Simulation summary

DFT (PBEsol) run on xenotime yttrium phosphate, neutral point defect V_Y, periodic cell with 36 atoms finished: net spin moment of the cell = 3 μB, largest spin moment on one atom = 0.265 μB
rev-vdW-DF2 run on Mo₄S₃Te₅ (space group P3m1, #156), point defect Sb_Te (site 1 of 5), site fraction 1/15 finished: lattice constant a = 3.396 Å, lattice constant c = 26.52 Å, mean distance from the doped site to its 3 nearest neighbours = 2.785 Å, change in volume per atom = -0.421 %
DFT-LDA run on SrPd5 (space group P6/mmm), neutral Pd vacancy (8-fold site), 36-atom cell, Pd-rich finished: formation energy = 1.7 eV
DFT (r2SCAN) run on InGaSbAs (space group R3m, #160), point defect Pb_In, site fraction 1/7 (remark: doubtful) finished: density of states within about 0.4 eV of the Fermi level = 0.174 states/eV per atom
DFT (PBEsol) run on ScGa₂PO₇ (space group Cm, #8) (remark: doubtful: it includes the strain energy of another functional's geometry) finished: formation energy = -2.4 eV per atom
PBE0@PBE run on ZnO (zinc oxide), (101̄0) surface plane, 8.5 Å slab finished: calculated band gap = 3.4 eV; vs lab value: bulk ZnO (P63mc): band gap 3.4 eV (298 K)
DFT (PBE) run on PtPdSi2 (space group Pmn21), (010) surface, 16.7 Å film finished: work function = 4.8 eV
DFT (PBE) run on Al₂PAs (space group R3m, #160) finished: lattice constant a = 3.972 Å, lattice constant c = 38.90 Å